Q: What does LDA give for monoclinic Ge3Hf2SiN8 in #5 (remark: doubtful)?
A: The electron band mass is 0.64 mₑ.

Q: What does PBE give for orthorhombic MgCdZn2O4 in #38?
A: The electron band mass is 0.19 mₑ.

Q: What does PBE+D3 give for monoclinic Cd2SbPS6 in #8?
A: The electron band mass is 0.24 mₑ.

Task: estimate the LDA result for monoclinic Ge4SSe3 in #6.
Answer: electron band mass 0.18 mₑ

Task: estimate the PBEsol result for monoclinic K4SnSiO6 in #11.
Answer: electron band mass 0.44 mₑ

Q: What does r2SCAN+rVV10 give for an ultrathin sheet of ε-InSe (2L)?
A: The electron band mass is 0.17 mₑ.

Q: What does GLLB-SC give for an ultrathin sheet of monoclinic HfPtS2Se2 in #6 (1 ML)?
A: The electron band mass is 0.40 mₑ.

Q: What does MS2 give for tetragonal KLaZrTiO6 in #82?
A: The electron band mass is 1.56 mₑ.